CoIr<sub>6</sub>B<sub>3</sub> [P2<sub>1</sub>/m] / r2SCAN meta-GGA / theoretical band-gap energy: 0.0 eV
Ruddlesden-Popper Sr<sub>4</sub>Ru<sub>3</sub>O<sub>10</sub> [I4/mmm] / r2SCAN meta-GGA / mean atoms-in-molecules (AIM) charge on Sr: 1.62 e / mean atoms-in-molecules (AIM) charge on Ru: 1.85 e / mean atoms-in-molecules (AIM) charge on O: -1.20 e